First-principles data

ZrCoSi (zirconium cobalt silicide) (No. 62), (001) surface, t_film = 17.6 Å by r2SCAN => surface energy 2.68 J/m2
TiCoGe (titanium cobalt germanide) (No. 62), (100) surface, t_film = 12.3 Å by PBEsol => work function 2.98 eV
InGaB2As4 (No. 1), point defect Ga_{In}×, 32-site supercell by HSE06 => theoretical widest gap near the Fermi level 0.930 eV, theoretical gap between filled and empty levels 0.930 eV
LaAt3, point defect Br_{At} (2-fold site) in a sheet, 1 out of 24 by r2SCAN => electron affinity 3.56 eV
InCoTiS3 (indium cobalt titanium sulfide) (No. 11), point defect Va_{Co}×, 36-site supercell by PBEsol+DMFT => largest lasting moment of a d shell in the paramagnet 1.354 μB, largest instantaneous moment of a d shell 1.800 μB
HfSc5Au8 (Cmmm) by r2SCAN+SOC => theoretical band gap 0.00 eV
WAlO4 (tungsten aluminum oxide) (No. 65), point defect Si_{O} (next to 1 Al and 2 W), 25% Si-doped by optB88-vdW => density of states within about 0.4 eV of the Fermi level 0.315 states/eV per atom
Hf3CoGa3 (C2/m), (100) surface, 9.3 Å film by HSE06 => theoretical band gap 0.00 eV
MgZrPdZn intermetallic (No. 216), (110) surface, t_film = 4.6 Å by r2SCAN+SOC => theoretical band gap 0.00 eV
Au4Si (gold silicide) (No. 20) by HSE06 => theoretical band gap 0.00 eV
AlB5N6 (P3m1) by LDA => theoretical widest gap near the Fermi level 3.369 eV, theoretical gap between filled and empty levels 3.369 eV
Pt2Ag intermetallic (No. 164), (10-10) surface, t_film = 11.9 Å by r2SCAN => theoretical band gap 0.00 eV